Simulation summary

Formula	Space group	System	Functional	Result	measured
CdAlSbSe	R3m, no. 160	(0001) biaxial strain, ε = -3%	GW (G0W0@HSE06)	theoretical E_g^dir 1.477 eV	-
Be2ZnCdTe4	Pm, no. 6	-	DFT-PBEsol	theoretical E_g^dir 1.636 eV	-
zinc-blende CdTe	F-43m	-	DFT-r2SCAN	theoretical E_g^dir 1.165 eV	band gap = 1.45 eV (cubic)
Ca2SeF2	I4/mmm, no. 139	-	DFT-HSE06	theoretical E_g^dir 4.106 eV; m_h* (harmonic average over directions) 0.662 m_e	-